First-principles data

Compound  System  Method  Remark  Be solution energy with wurtzite BeO as the Be source and monoclinic HfO2 as the sink [eV per Be]
a free-standing (001) film of 6 cation layers cut from monoclinic (P21/c) Hf0.5Zr0.5O2  Hf and Zr in alternate planes, 2×1 cell, bare, doped with 1 Be for Hf and 1 O vacancy per 53 Å² cell, dopants in the middle layers  r²SCAN on r²SCAN+rVV10 geometries  not checked against measurements  2.299